First-principles data

| formula | space group | system | theory | remark | result |
|---|---|---|---|---|---|
| Ru(0001) surface with a monolayer of hydrogen adsorbed at fcc hollow sites | - | surface Ru atom (bonded to 3 H and 9 Ru, and to C of the adsorbate; level with the adsorbate-free surface's top heavy atom) beside intact adsorbed C2H2, adsorbed at a surface density of 0.99 × 10¹⁴ per cm² | RPBE ΔSCF on r²SCAN+rVV10 geometries | at best metastable, as a reacted form is lower; a bond of the surface opens | Ru 3d5/2 core-level binding energy (CLBE, Fermi-level reference, aligned to one measured peak) 279.83 eV; EB(Ru 3d5/2) − EB(substrate Ru 3d5/2) -0.17 eV |
| HF-induced Si–H bond breaking in the silicon model cluster SiH(SiH3)(OH)–H in water | - | 1 M etchant, 3 more waters treated explicitly, associative channel | ωB97M-V/SMD//B3LYP-D4 | this method missed its lab check | Gibbs free energy of association of the separated reactants into the reactant complex at 25 °C 21.9 kJ/mol; G_rel of the intermediate (adduct, 25 °C, separated reactants as reference) 57.0 kJ/mol; ΔG(TS2, Si–H cleavage + H transfer) vs. separated reactants at 25 °C 64.3 kJ/mol; relative free energy of the product complex (PC) at 25 °C, with the sum of the isolated reactants set to zero -72.6 kJ/mol |
| one H2 molecule on freestanding 1H-MoS2 monolayer with a Mo-centred vacancy complex that removes all six bonded S | - | saddle-point configuration for penetration | rev-vdW-DF2 on r²SCAN+rVV10 geometries | the gas bonds to the opening on its way, and may stay there; the molecule splits and forms again on the way; the molecule can also react with the sheet | net spin magnetic moment μs 4 μ_B |
| m-zirconia | - | zirconium-site platinum, charge +1, spin 1/2, about C1 symmetry, nucleus: O with 3 Zr at 2.03 to 2.18 Å, 3.01 Å from the atom with the most spin | PBEsol on HSE06 geometries | - | isotropic hyperfine parameter a for ¹⁷O -1.49 MHz; anisotropic part b of the ¹⁷O hyperfine interaction (A∥ = a_iso + 2b) -3.18 MHz; eQV_zz/h at the ¹⁷O nucleus -0.84 MHz; atomic spin population (Voronoi partitioning) 0.020 electrons |
| the reaction CH3C(O)CHC(CH2)O* + O* → CH2C(O)CHC(CH2)O* + OH* on Ir(100) | - | - | rev-vdW-DF2 | - | dTS(C-H), breaking bond 1.37 Å; TS H···O distance (bond formation) 1.24 Å; absolute value of the transition-state imaginary frequency, frozen slab 1145 cm⁻¹; net Bader charge of the adsorbate at the transition state -1.34 e; zero-point energy contribution to the forward activation barrier -0.13 eV |
| monoclinic hafnium oxide | P21/c | hafnium-site niobium paired with hafnium-site lanthanum, charge +2, spin 1, about C1 symmetry, nucleus: La with 7 O at 2.31 to 2.43 Å, part of the defect, 4.3 Å from the atom with the most spin | HSE06 | the isotropic part lacks core polarization | A_iso(¹³⁹La) 67.2 MHz; anisotropic HF constant b of ¹³⁹La (defined by A∥ = a + 2b) 17.6 MHz |
| ordered Mg0.5Zn0.5O | Pmc21 | interstitial copper, chemically ordered alloy | r²SCAN with HSE06 band edges + a hydrogenic model with r²SCAN's band mass | a lower state may be missing; less sure for a partly filled d or f shell; the host's gap may be too narrow | (0/+1) thermodynamic transition level above the valence band edge 3.78 eV; (0/+1) thermodynamic transition level below the conduction band edge 0.08 eV |
| MgO (magnesium oxide) | - | magnesium-site zirconium, +1 charge state with 1 unpaired e⁻ | PBEsol | sensitive to a small gap between the defect's levels | force constant k of the Zr–O stretch (2 nearest O atoms) 6.5 eV/Å²; spring constant for stretching between zirconium and the 3rd to 6th closest oxygen atoms 6.8 eV/Å² |